DFT results

MnFeO2(OH)2 (space group Fdd2) was studied in HISS, where its calculated electronic band gap at the HISS level equals 4.01 eV and its calculated excess of the smallest direct bandgap over the fundamental bandgap at the HISS level equals 0.09 eV.
Within r2SCAN meta-GGA, Ca2Co4GaP3 (space group Amm2, #38) is found to have a cell volume per atom of 14.7 Å3/atom.
Within r2SCAN+rVV10, Ag3SbTe3 (space group Cc, #9) is found to have a bulk modulus B of 35 GPa.
Within r2SCANh, Yb3(PO4)2 (space group R-3m) is found to have a net magnetic moment μ of 0.00 μB/atom.
BaYTa2N5 (space group P4/mmm, #123) was studied in r2SCAN meta-GGA, where its E_f equals -1.49 eV/atom.
Within DFT (PBE), NiB3P5 (space group Pmma, #51) is found to have a shear elastic modulus of 109 GPa and an elastic modulus of 262 GPa.
Within DFT (PBE), MnP2O6 (space group C2) is found to have a largest atom-resolved magnetic moment of 3.95 μ_B, a saturation magnetic polarisation J_s of 0.00 T and an energy of the lowest non-ferromagnetic order relative to the ferromagnetic state of -6 meV per magnetic atom.
Within HSE06 hybrid DFT, Ba2AuO2I (space group R-3m, #166) is found to have a cell volume per atom of 28.8 Å3/atom.
Within r2SCAN meta-GGA, samarium vanadate (space group I4_1/a, #88) is found to have an E_f of -3.27 eV/atom.
CsZn4P3 (space group P4/mmm, #123) was studied in DFT (PBE), where its E_f equals -0.33 eV/atom.
FeCrF6 (space group P21/c) was studied in HSE06 hybrid DFT, where its largest atom-resolved magnetic moment equals 4.12 μ_B, its saturation magnetic polarisation J_s equals 0.00 T and its energy of the lowest non-ferromagnetic order relative to the ferromagnetic state equals -58 meV per magnetic atom.
VMnBe4 (space group F-43m, #216) was studied in r2SCAN meta-GGA, where its largest atom-resolved magnetic moment equals 2.63 μ_B, its saturation magnetic polarisation J_s equals 0.00 T and its magnitude of the spin polarisation P at the Fermi energy equals 74 %.
Within DFT (PBE), CsNbTe3 (space group P63mc) is found to have a net magnetic moment μ of 0.00 μB/atom.
Within DFT (PBE), PtGeS (space group Pca21) is found to have a cell volume per atom of 17.5 Å3/atom.
Cu2GaSe2I (space group Cmc2_1, #36) was studied in r2SCAN+rVV10, where its E_f equals -0.38 eV/atom.
LiIrPbH6 (space group F-43m) was studied in r2SCAN meta-GGA, where its cell volume per atom equals 10.8 Å3/atom.